Si, (Cr<sub>i</sub>–B<sub>Si</sub>) defect complex, charge 0, spin 5/2, about C3v symmetry, nucleus: Cr with 1 B at 2.25 Å and 9 Si at 2.47 to 2.79 Å, part of the defect and with the most spin; HSE06 (remark: transition-metal guests' couplings missed their lab check; the orbital term is left out, and may be large); A<sub>iso</sub>(⁵³Cr): 16.6 MHz; anisotropic hyperfine constant b of ⁵³Cr (A∥ = a + 2b): 0.04 MHz
4H-SiC (space group P63mc), Cr on Si's site, 4H polytype, charge 0, spin 1, on the quasi-cubic site of Si, about C3v symmetry, nucleus: Cr with 4 C at 1.94 to 1.97 Å, part of the defect and with the most spin; r2SCAN on HSE06 geometries (remark: transition-metal guests' couplings missed their lab check; the orbital term is left out, and may be large; in a test radical the isotropic part was over 25% off the all-electron value); A<sub>iso</sub>(⁵³Cr): 7.73 MHz; anisotropic hyperfine constant b of ⁵³Cr (A∥ = a + 2b): -1.19 MHz